Calculated properties

* aqueous Ge(SiH₃)₂(OH)-SiH₃ + OH⁻ reaction (Ge–Si cleavage, SiGe cluster model), 3 additional explicit water molecules, 1 M etchant, direct pathway without adduct formation: ωB97M-V/SMD//B3LYP-D4 (remark: this method missed its lab check) Gibbs free energy of the reactant complex relative to the separated reactants at 25 °C 10.6 kJ/mol, ΔG of the intermediate vs. separated reactants (bond broken, new group bound to the center, 25 °C) 76.9 kJ/mol, Gibbs free energy change from the isolated reactants to the second transition state (hydrogen transfer) at 25 °C 87.4 kJ/mol, ΔG(separated reactants → product complex) at 25 °C 4.3 kJ/mol
* the aqueous cleavage of the Si-N bond of Si(NH2)2F-NHSiH3 (a cluster model of silicon nitride) by HF2⁻, 2 further explicit waters, etchant at 1 mol/L, associative path: ωB97M-V/SMD//B3LYP-D4 (remark: this method missed its lab check) Gibbs free energy of the reactant complex relative to the separated reactants at 25 °C 22.2 kJ/mol, Gibbs free energy of the first transition state (Si-F bond formation) relative to the separated reactants at 25 °C 46.9 kJ/mol, G(first intermediate, adduct) − G(separated reactants) at 25 °C 9.3 kJ/mol, Gibbs energy ΔG at 25 °C of transition state 2 (2 hydrogen transfers) referenced to infinitely separated reactants 10.7 kJ/mol, G(INT2, adduct) − G(separated reactants) at 25 °C -30.9 kJ/mol, ΔG(TS3, Si–F formation) vs. separated reactants at 25 °C 26.9 kJ/mol